First-principles data

| Formula | Theory | Remark | Transition-state energy relative to the adsorbed reactant [eV] | Ea,app (from the gas-phase reactant) [eV] |
|---|---|---|---|---|
| AlH2I* → AlH2* + I* on the Al-terminated Al3Ta(110) surface | r2SCAN+rVV10//rev-vdW-DF2 | the same calculation in rev-vdW-DF2 missed its lab check | 0.59 | -1.95 |